First-principles data

1. Al(CH3)Br on Mo(111): rev-vdW-DF2 Bader charge on the adsorbate (net) -0.13 e, adsorbate-induced work function change, one adsorbate per 1.2 nm² -0.03 eV, highest-frequency harmonic mode of the adsorbate 2965 cm^-1
2. Al(CH3CH(CH2)CH3)3 adsorbed on Al-terminated θ-CuAl2(001) precovered with 21.9 Cu per nm², 1.83 nm² surface supercell: rev-vdW-DF2 (remark: the layer has a lower arrangement that the search missed; the layer is metastable) Bader charge on the adsorbate (net) 0.16 e, Δφ on adsorption -0.46 eV, highest-frequency harmonic mode of the adsorbate 3004 cm^-1
3. NMe3 adsorbed on Si(100)-(2×1), with one OH and one H on each dimer, and every OH on the same side of the row, molecular adsorption, coverage 0.85 nm⁻²: r2SCAN+rVV10 Bader charge on the adsorbate (net, positive for electron loss) 0.09 e, VL shift upon adsorption -0.46 eV
4. atomic Si adsorbed on Si-terminated tetragonal MoSi2(112): rev-vdW-DF2 Bader charge on the adsorbate (net) 0.01 e, adsorbate-induced work function change, one adsorbate per 1.24 nm² 0.06 eV, highest-frequency harmonic mode of the adsorbate 241 cm^-1
5. atomic N adsorbate/NiSi(111) (mixed Ni/Si termination): rev-vdW-DF2 Bader charge on the adsorbate (net) -2.14 e, adsorbate-induced work function change, one adsorbate per 1.16 nm² 0.07 eV, highest-frequency harmonic mode of the adsorbate 585 cm^-1
6. adsorbed SiF3 on the Si-terminated (011) surface of MnP-type RhSi (axis convention b < a < c): rev-vdW-DF2 Bader charge on the adsorbate (net) 0.00 e, adsorbate-induced work function change, one adsorbate per 1.58 nm² 0.44 eV, highest-frequency harmonic mode of the adsorbate 839 cm^-1
7. NH3 adsorbed on amorphous HfO2 with 6.7 OH per nm², coverage 0.84 per nm², intact: r2SCAN+rVV10 (remark: one small patch, and a learned potential made the glass) Bader charge on the adsorbate (net, positive for electron loss) 0.07 e, VL shift upon adsorption -0.35 eV
8. HCOOH adsorbed on bare Ir(111), coverage 0.98 per nm², intact: r2SCAN+rVV10 Bader charge on the adsorbate (net, positive for electron loss) 0.02 e, ΔΦ -0.80 eV
9. Ta(NH2)(HF) adsorbed on the N-terminated (10-11) surface of ε-TaN: rev-vdW-DF2 (remark: some starts fell apart, so it may be short-lived) Bader charge on the adsorbate (net) 0.66 e, adsorbate-induced work function change, one adsorbate per 1.12 nm² -0.32 eV, highest-frequency harmonic mode of the adsorbate 3439 cm^-1
10. atomic Cl adsorbed on hydroxylated α-Al2O3(1-102), with 4.1 terminal OH and 4.1 bridging OH per nm², areal density of adsorbates: 0.82 nm⁻²: r2SCAN+rVV10 Bader charge on the adsorbate (net, positive for electron loss) -0.44 e, VL shift upon adsorption -0.01 eV, adsorbate spin magnetic moment from Hirshfeld partitioning (absolute value) 0.46 Bohr magnetons
11. Rh(CH2CHCH2)(CH2CHCH) on Rh(111): rev-vdW-DF2 Bader charge on the adsorbate (net) -0.11 e, adsorbate-induced work function change, one adsorbate per 1.01 nm² -1.03 eV, highest-frequency harmonic mode of the adsorbate 3100 cm^-1
12. SbMe3 adsorbed on bare Cu(111), molecular adsorption, coverage 1.14 nm⁻²: r2SCAN+rVV10 Bader charge on the adsorbate (net, positive for electron loss) 0.28 e, ΔΦ -1.24 eV
13. CH3CH/ScSi(010) (Sc/Si-terminated, axis convention c < a < b): rev-vdW-DF2 Bader charge on the adsorbate (net) -1.30 e, adsorbate-induced work function change, one adsorbate per 1.16 nm² 0.11 eV, highest-frequency harmonic mode of the adsorbate 2911 cm^-1
14. N2 adsorbed on bare RuAl(110), coverage 1.00 per nm², intact: r2SCAN+rVV10 Bader charge on the adsorbate (net, positive for electron loss) -0.26 e, ΔΦ 0.15 eV
15. SiF3* on Si-terminated TaSi2(10-12): rev-vdW-DF2 Bader charge on the adsorbate (net) -0.41 e, adsorbate-induced work function change, one adsorbate per 1.53 nm² 0.58 eV, highest-frequency harmonic mode of the adsorbate 841 cm^-1
16. NEt3 adsorbed on 4H-SiC(0001), with one OH on each top Si atom, molecular adsorption, coverage 1.02 nm⁻²: r2SCAN+rVV10 (remark: an idealized termination) Bader charge on the adsorbate (net, positive for electron loss) 0.06 e, VL shift upon adsorption -0.52 eV